## Hf2V2CN3 (space group Pmm2)
DFT-HSE06 results
magnetization M: 0.50 μB per atom

## GdSnN (space group P4/nmm), at 1 GPa
DFT-HSE06 results
magnetization M: 2.19 μB per atom

## FeAl (space group Pm-3m)
HISS results
magnetization M: 1.29 μB per atom

## Fe2Co3Sn (space group P-3m1)
DFT-PBEsol results
magnetization M: 1.67 μB per atom

## Co4Mn3Fe (space group Im-3m)
DFT-HSE06 results
magnetization M: 2.66 μB per atom

## TiCu2 (space group Fd-3m)
DFT-HSE06 results
magnetization M: 0.80 μB per atom

## MnCo4Ga3 (space group R-3m)
DFT-PBEsol results
magnetization M: 0.56 μB per atom

## Ni4MnCu3 (space group Fmm2)
DFT (LDA) results
magnetization M: 0.60 μB per atom

## Co3CuAl2 (space group P4mm), -1.5% biaxial strain in the (001) plane
DFT-PBEsol results
magnetization M: 0.40 μB per atom

## FeAu (space group P4/nmm)
DFT-PBEsol results
magnetization M: 1.34 μB per atom

## PdCo8 (space group I4/mmm), +3% biaxial strain in the (001) plane
r2SCAN+rVV10 results
magnetization M: 1.71 μB per atom

## stannite Cu2CoGeSe4, on the lattice of Cu2CoSnSe4
DFT-PBEsol results
magnetization M: 0.00 μB per atom